Calculated properties

clean Si(001)-2×1, reaction BH3(g) → BH2* + H* (dissociative adsorption) at neighbouring atoms of two dimers in one row (bare Si and bare Si), 2.36 nm² cell
functional: HSE06-D3(BJ)//r²SCAN+rVV10
remark: r2SCAN+rVV10 missed its lab check on barriers; a higher saddle may lie on the way; the path was followed in a higher electronic state; the saddle covers only a later part of the step
surface reaction barrier from the adsorbed reactant, E$_{act}$: 0.81 eV
E$_{TS}$ − E(separated reactants): -1.32 eV
barrier for the reverse reaction: 0.63 eV

isolated neutral Si–I diatomic system, best candidate found for the electronic ground state
functional: scalar-relativistic r²SCAN
energy separation of the two lowest-lying electronic configurations found at an internuclear distance of 0.25 Å: 0.71 eV
energy separation of the two lowest-lying electronic configurations found at an internuclear distance of 0.3 Å: 0.64 eV
energy separation of the two lowest-lying electronic configurations found at an internuclear distance of 0.35 Å: 0.16 eV
energy separation of the two lowest-lying electronic configurations found at an internuclear distance of 0.5 Å: 0.36 eV
energy separation of the two lowest-lying electronic configurations found at an internuclear distance of 0.6 Å: 0.01 eV
energy separation of the two lowest-lying electronic configurations found at an internuclear distance of 0.8 Å: 0.56 eV

Ge, $\mathrm{V_{Ge}}$–$\mathrm{O_{i}}$ center, charge-state-specific ground-state geometry
functional: r²SCAN
lowest eigenvalue of the elastic dipole tensor in charge state 0 (positive for lattice expansion): -10.4 eV
second-largest principal component of the elastic dipole tensor for charge state 0 (positive if the defect expands the lattice): -10.4 eV
highest principal component of the elastic dipole tensor, P$_{max}$ (charge state 0, positive for expansion of the host): 3.9 eV

aqueous-phase [Ti(CH$_{3}$O$_{3}$S)(OH)$_{3}$(H$_{2}$O)$_{2}$], distorted octahedral, singlet, ligand bound by 1 sulfuryl O; ligand, in any protonation state: methanesulfonate
functional: B3LYP-D4/C-PCM with no outer waters
length of the O–H bond to the most positive H atom: 0.971 Å
zero-point energy: 365.8 kJ mol⁻¹
titanium coordination number (CN): 6

amorphous HfO2 with 6.7 OH per nm², reaction O-H* + HfCp(NMe2)3 → O-Hf(C5H5)(NMe2)2* + HNMe2 (HfCp(NMe2)3 = (cyclopentadienyl)tris(dimethylamido)hafnium) at a full inhibitor layer of ethanethiol (bound by EtSH + OH* → C2H5S* + H2O; 3.3 per nm²), 1.19 nm² cell, gas at 10 Pa
functional: transition-state theory on optB88-vdW//r²SCAN+rVV10
remark: not checked against measurements; a surface atom is drawn up, over an unknown barrier; an unconfirmed saddle; one patch of a glass that a learned potential made; with estimated vibrations
k$_{B}$ T² d ln k/dT for the reaction from the adsorbed state at 250 °C: 0.84 eV
log10(k/s⁻¹) from the adsorbed state at 250 °C: 2.8
log10 of the reverse rate constant in s⁻¹ at 250 °C: 7.0
log10 of the reactive sticking probability at 250 °C: -6.4

Ir_2 on one layer of hexagonal BN (h-BN), without surface reaction
functional: GGA-PBEsol
remark: the same calculation in r2SCAN+rVV10 missed its lab check
energy of the heaped or upright form less the flat-lying form: -0.20 eV

hexagonal 4H polymorph of KTaO$_{3}$, at zero stress
functional: LDA
remark: not checked against measurements; the 4H hexagonal cell's phonons weren't tested
E$_{rel}$ (perovskite reference): 727.4 meV per formula unit

a-InGaZnO (In:Ga:Zn = 3:2:1), O atom (bonded to 2 In and 1 Ga at 1.81 to 2.15 Å) (the lower in coupling of 2 such), quenched, defect-free, sample ID 1
functional: r²SCAN
remark: such values missed their lab check; a learned potential made the glass
oxygen-17 quadrupolar coupling C_Q: 4.12 MHz
quadrupolar asymmetry parameter η$_{Q}$: 0.45